First-principles data

Within r2SCAN meta-GGA, the Sc4O5(101) surface [I4/m, no. 87] is found to have an electron work function of 2.93 eV.

the NiOsSb6(10-1) surface [C2/m, no. 12] (spin-unpolarized) was studied in DFT (PBEsol), where its electron work function equals 4.37 eV.

the Er3Ni7Be2(01-15) surface [R-3m, no. 166] (spin-unpolarized) was studied in r2SCAN meta-GGA, where its electron work function equals 3.55 eV.

the CeIr3B2(10-11) surface [P6/mmm, no. 191] was studied in r2SCAN meta-GGA, where its electron work function equals 3.78 eV.

Within r²SCAN+rVV10, the Hf4GaP(001) surface [P4/mcc, no. 124] is found to have an electron work function of 4.40 eV.

The (001) surface of PdTlAs [C2/m] was studied in r2SCAN meta-GGA, where its electron work function equals 3.36 eV.

the V5InC2(011) surface [Immm, no. 71] was studied in r2SCAN meta-GGA, where its electron work function equals 3.92 eV.

the AgV2O6(11-1) surface [P-1, no. 2] was studied in r2SCAN meta-GGA, where its electron work function equals 7.08 eV.

the Ni5Al6(123) surface [Immm, no. 71] (spin-unpolarized) was studied in r2SCAN meta-GGA, where its electron work function equals 4.77 eV.

Within r²SCAN+rVV10, the Y4TeS2(001) surface [Cmcm, no. 63] is found to have an electron work function of 3.13 eV.

the PdPt6Cu(110) surface [Fm-3m, no. 225] was studied in r2SCAN meta-GGA, where its electron work function equals 5.21 eV.

Within r2SCAN meta-GGA, the Zr2Ti2C3(201) surface [C2/m, no. 12] is found to have an electron work function of 3.41 eV.

the TaV3C(101) surface [Pnma, no. 62] was studied in r2SCAN meta-GGA, where its electron work function equals 3.80 eV.

the gamma-pentaniobium trisilicide(10-11) surface was studied in r2SCAN meta-GGA, where its electron work function equals 3.88 eV.

Within r2SCAN meta-GGA, the orthorhombic perovskite SrNbO3(100) surface is found to have an electron work function of 2.77 eV.

Within r²SCAN+rVV10, the Y3GaO(100) surface [Pnma, no. 62] is found to have an electron work function of 2.75 eV.